DFT results

[DFT (r2SCAN)] Au4HfSc3 (space group R-3m, rhombohedral): interband ε2 (0.5 eV) = 60, interband ε2 (0.75 eV) = 33, interband ε2 (1 eV) = 14, interband ε2 (1.25 eV) = 8.5, interband ε2 (1.5 eV) = 7.8, interband ε2 (2 eV) = 6.7
[DFT (r2SCAN)] ScIrGa4 (space group Cmcm): interband ε2 (3 eV) = 19, interband ε2 (5 eV) = 9.7
[DFT (r2SCAN)] GaRuCoSi (space group F-43m, cubic): interband ε2 (3 eV) = 12, interband ε2 (5 eV) = 6.2
[DFT (r2SCAN)] ZnRhNi6 (space group Fmmm, orthorhombic): interband ε2 (0.5 eV) = 110, interband ε2 (0.75 eV) = 82, interband ε2 (1 eV) = 57, interband ε2 (1.25 eV) = 43, interband ε2 (1.5 eV) = 30, interband ε2 (2 eV) = 21
[DFT (r2SCAN)] IrNi3Hf4 (space group Pmm2, orthorhombic): interband ε2 (3 eV) = 13, interband ε2 (5 eV) = 9.8
[DFT (r2SCAN)] CuPdIrLa2 (space group P4/nmm, tetragonal): interband ε2 (0.5 eV) = 52, interband ε2 (0.75 eV) = 36, interband ε2 (1 eV) = 30, interband ε2 (1.25 eV) = 21, interband ε2 (1.5 eV) = 25, interband ε2 (2 eV) = 21
[DFT (r2SCAN)] Sn6CaSr (space group P4/mmm, tetragonal): interband ε2 (0.5 eV) = 189, interband ε2 (0.75 eV) = 129, interband ε2 (1 eV) = 86, interband ε2 (1.25 eV) = 47, interband ε2 (1.5 eV) = 38, interband ε2 (2 eV) = 18
[DFT (r2SCAN)] AlZn3 (space group C2/m, monoclinic): interband ε2 (0.5 eV) = 132, interband ε2 (0.75 eV) = 76, interband ε2 (1 eV) = 42, interband ε2 (1.25 eV) = 20, interband ε2 (1.5 eV) = 12, interband ε2 (2 eV) = 7.7
[DFT (r2SCAN)] IrNiLaAs2 (space group P4/nmm, tetragonal): interband ε2 (3 eV) = 12, interband ε2 (5 eV) = 9.6
[DFT (r2SCAN)] Sc5CuSe4 (space group I4/m, tetragonal): interband ε2 (0.5 eV) = 47, interband ε2 (0.75 eV) = 33, interband ε2 (1 eV) = 29, interband ε2 (1.25 eV) = 21, interband ε2 (1.5 eV) = 13, interband ε2 (2 eV) = 8.9
[DFT (r2SCAN)] SnNi9Cr2 (space group P4/mmm, tetragonal): interband ε2 (3 eV) = 15, interband ε2 (5 eV) = 5.7
[DFT (r2SCAN)] Ga2Ni9V (space group P4/mmm, tetragonal): interband ε2 (3 eV) = 13, interband ε2 (5 eV) = 6.5